Simulation summary

HSE06+D3 gives selenium dioxide (No. 26) (ε_biax = +1.5% in the (100) plane, all other strains zero) a calculated band gap of 5.2 eV.
OFR2 predicts that Mo6RhPd (No. 200) has a calculated band gap of 0.0 eV.
PBEsol+U+SOC predicts that RbPrS2 (R-3m) (-0.75% biaxial strain in the (0001) plane) has a calculated band gap of 2.1 eV.
vdW-DF3-opt2 predicts that TaCoSe2 (P21/c) (at 6 GPa) has a calculated band gap of 0.0 eV.
TASK predicts that NaCuGa2Te4 (No. 121) has a calculated band gap of 0.6 eV.
HSEsol predicts that CaCoNiGe2 (I-4m2) (-2% biaxial strain in the (001) plane) has a calculated band gap of 0.0 eV.
r2SCAN gives SbAl2NAs2 (No. 44) (fixed SbGa2NAs2 cell) a calculated band gap of 0.0 eV.
LDA gives SnPS3 (No. 148) a calculated band gap of 1.4 eV.
evGW@r2SCAN gives LiNaBi2Se4 (P2/m) a calculated band gap of 1.9 eV.
HISS predicts that Fe4Pt3Pd (No. 12) has a calculated band gap of 0.0 eV.
HSE06 predicts that Mg2PbCl6 (No. 162) (+3% biaxial strain parallel to (0001)) has a calculated band gap of 5.1 eV.
HSE03 gives TiSTe (No. 156) a calculated band gap of 0.0 eV.